r²SCAN on HSE06 geometries gives Ag on a lattice site (Ag(Si)) in Si (charge +1, spin 1, about Cs symmetry, nucleus: Si with 4 Si at 2.35 to 2.36 Å, 3.75 Å from the atom with the most spin, mean of 2 alike) (remark: the ground state is unsure; the isotropic part lacks core polarization) an isotropic part of the ²⁹Si hyperfine tensor of -11.5 MHz and an anisotropic HF interaction constant b for ²⁹Si (defined by A∥ = a + 2b) of -2.47 MHz.
DD-PBE0 on HSE06 geometries gives Sc on Si's site next to interstitial C in 4H-SiC (P63mc) (4H polytype, charge -2, spin 1/2, on the quasi-cubic site of Si, about Cs symmetry, nucleus: Si with 4 C at 1.73 to 1.88 Å, 1.73 Å from the atom with the most spin, mean of 2 alike) (remark: the isotropic part lacks core polarization) an isotropic part of the ²⁹Si hyperfine tensor of 12.5 MHz and an anisotropic HF interaction constant b for ²⁹Si (defined by A∥ = a + 2b) of -1.10 MHz.
PBEsol on HSE06 geometries gives a Sn–Zr defect pair (Sn(Si)–Zr(Si)) in α-quartz SiO2 (P3221, #154) (charge +1, spin 1/2, about C1 symmetry, nucleus: Si with 4 O at 1.61 to 1.62 Å, 4.73 Å from the atom with the most spin) (remark: the isotropic part lacks core polarization) an isotropic part of the ²⁹Si hyperfine tensor of 0.87 MHz and an anisotropic HF interaction constant b for ²⁹Si (defined by A∥ = a + 2b) of -0.08 MHz.
DD-PBE0 on HSE06 geometries gives Sn on Ge's site next to a vacancy of Si in zinc-blende SiGe (F-43m) (an ordered alloy, charge 0, spin 1, about C3v symmetry, nucleus: Si with 3 Ge at 2.39 to 2.44 Å and 1 Sn at 2.70 Å, 4.31 Å from the atom with the most spin, mean of 3 alike) (remark: the ground state is unsure; probably depends on the cell's size; the isotropic part lacks core polarization) an isotropic part of the ²⁹Si hyperfine tensor of -21.2 MHz and an anisotropic HF interaction constant b for ²⁹Si (defined by A∥ = a + 2b) of -3.82 MHz.
DFT-HSE06 gives B on Si's site next to Ti on Si's site in beta-Si3N4 (P63/m) (charge 0, spin 1/2, about Cs symmetry, nucleus: Si with 4 N at 1.70 to 1.78 Å, 1.78 Å from the atom with the most spin) (remark: the isotropic part lacks core polarization) an isotropic part of the ²⁹Si hyperfine tensor of 25.0 MHz and an anisotropic HF interaction constant b for ²⁹Si (defined by A∥ = a + 2b) of 0.35 MHz.
PBEsol on HSE06 geometries gives Co incorporated on the Si sublattice (Co(Si)) in Si2N2O (Cmc21, #36) (charge -1, spin 2, about C1 symmetry, nucleus: Si with 1 O at 1.63 Å and 3 N at 1.68 to 1.74 Å, 2.96 Å from the atom with the most spin) (remark: the isotropic part lacks core polarization) an isotropic part of the ²⁹Si hyperfine tensor of -2.02 MHz and an anisotropic HF interaction constant b for ²⁹Si (defined by A∥ = a + 2b) of -0.43 MHz.